r²SCAN gives CaO6PdTe (#163) a B/G of 2.01, a longitudinal elastic wave velocity (v_l) of 5.96 km/s, a transverse sound velocity of 3.26 km/s, an average sound velocity of 3.64 km/s, a θ_Debye of 461 K and a minimum lattice thermal conductivity κ_min of 1.3 W/(m·K).
r²SCAN predicts that Li3MnU2Se6 (C2/m) has an atomic volume of 23 Å^3/atom.
r²SCAN gives AlNb5W4 (#123) an imaginary part of the interband dielectric function at 0.5 eV of 103, an imaginary part of the interband dielectric function at 0.75 eV of 78, an imaginary part of the interband dielectric function at 1 eV of 62, an imaginary part of the interband dielectric function at 1.25 eV of 41, an imaginary part of the interband dielectric function at 1.5 eV of 36 and an imaginary part of the interband dielectric function at 2 eV of 28.
r²SCAN gives H2MoNpO6 (#2) an effective hole mass 14° away from the [01−1] direction of 2.0 m₀, a valence-band hole effective mass at an angle of 15° to a of 2.2 m₀ and an effective hole mass 14° away from the [1−1−1] direction of 18 m₀.
r²SCAN predicts that NbFeRuZn (I-4m2) has a L* of 78, an a* of 3, a b* value of -2 and a chroma (C*_ab) of 4.
r²SCAN gives Nb2NiZn3 (#194) a real part of the dielectric constant at a wavelength of 633 nm of -1.4 and an Im(ε) at 633 nm of 22.
r²SCAN gives CaNi6As4 (P-6m2) an average interband contribution to Im(ε) in the 800–2500 nm range of 37.
r²SCAN shifted to the HSE06 gap predicts that Eu3GaO6 (Cmc21) has a n_a(589 nm) of 2.13, an index of refraction along b at a wavelength of 589 nm of 2.07 and a refractive index along the c axis at 589 nm of 2.14.
r²SCAN shifted to the HSE06 gap predicts that F6InNb (#225) has a long-wavelength limit of the optical refractive index n_∞ of 1.49, an electronic dielectric constant of 2.23, an optical constant n at 589 nm of 1.52, a ν_d of 27, a direct optical absorption onset E_onset at 1 μm⁻¹ of 4.10 eV and a theoretical absorption onset relative to the band gap of 0.16 eV.
HSE gives Na3Sc2Te6Y (#12) a theoretical band-gap energy of 1.5 eV.
r²SCAN+rVV10 predicts that Cl6K2LiLu (#225) has an EFG V_zz (K) of 0.00 ×10²¹ V/m², an EFG V_zz (Li) of 0.00 ×10²¹ V/m², an EFG V_zz (Lu) of 0.00 ×10²¹ V/m², an EFG V_zz (Cl) of 3.96 ×10²¹ V/m², a η_Q(Cl) of 0.00 and a magnitude of C_Q(Cl) of 7.83 MHz.
r²SCAN gives CoGe2Sr (#63) a maximum ρλ over the transport axes of 59.2 ×10⁻¹⁶ Ω m².
r²SCAN shifted to the HSE06 gap with spin–orbit coupling predicts that AuBi2Cs3Rb2 (#166) has a long-wavelength limit of the optical refractive index n_∞ of 2.80, an electronic dielectric constant of 7.84, an optical constant n at 589 nm of 3.41, a birefringence in the long-wavelength limit of 0.569, an optical birefringence at 589 nm of 0.999 and a direct optical absorption onset E_onset at 1 μm⁻¹ of 1.26 eV.
r²SCAN+rVV10 predicts that the Mössbauer signal from 119Sn nuclei in Br8HgSn3Tl2 (#160) has a Sn isomer shift relative to CaSnO3 or SnO2 of 4.17 mm/s, a nuclear quadrupole splitting of Sn of 0.35 mm/s, an EFG V_zz (Sn) of -3.86 ×10²¹ V/m² and a η_Q(Sn) of 0.78.
r²SCAN gives CoCuInSc (#216) a magnetization M of 0.0 Bohr magnetons per atom.
r²SCAN predicts that MnNb2Si2 (#12) has a formation energy per atom of -0.6 eV per atom.